Crystal; System; Functional; Shortest bond length from In to ammonia [Å]; Longest bond length from In to ammonia [Å]; Bond length from In to water [Å]
[In(NH3)5(H2O)]³⁺ complex in water; octahedral, S = 0; B3LYP-D4/C-PCM with no outer waters; 2.264; 2.271; 2.333